Compound	System	Theory	Remark	Energy of the transition state less that on the clean surface, both relative to the gas [eV]
the reaction Ru(Me-amd)2(CO)2* → Ru(Me-amd)2(CO)* + CO* on Ru(0001) precovered with 12.6 Si per nm²	1.59 nm² cell, Me-amd: N,N'-dimethylacetamidinate	r2SCAN+rVV10//rev-vdW-DF2	the same calculation in rev-vdW-DF2 missed its lab check on clean surfaces' barriers; the layer has a lower arrangement that the search missed; the surface itself rearranges; the layer rearranges into a lower form than its reference; the search may have missed a lower arrangement of the layer; DFT didn't follow the whole path; it binds differently on the clean surface	3.02